Simulation summary

formula	space group	theory	E_form [eV/atom]
Ba15Ca4Sr	P4/mmm, tetragonal	r2SCAN meta-GGA	0.01
SrPd11Si	C2/m	r2SCAN meta-GGA	-0.34